First-principles data

formula  space group  system  method  result
orthorhombic tungsten digermanide(102)  Pnma, No. 62  -  r²SCAN  r2SCAN-calculated adsorption energy E$_{ads}$ for CO -1.497 eV
hexagonal Sc$_2$NbAlB$_8$(0001)  P6/mmm, No. 191  -  r²SCAN  r2SCAN-calculated adsorption energy E$_{ads}$ for CO -1.35 eV
tetragonal Mg$_2$TiIr$_5$B$_2$(210)  P4/mbm, No. 127  slab: large  r²SCAN  r2SCAN-calculated adsorption energy E$_{ads}$ for CO -2.86 eV
tetragonal CsNiAs(001)  P4/nmm, No. 129  -  r²SCAN  r2SCAN-calculated adsorption energy E$_{ads}$ for CO -0.48 eV; carbon adsorption energy calculated with the r²SCAN functional 4.45 eV; difference in adsorption energy (C minus CO) at the r2SCAN level 4.93 eV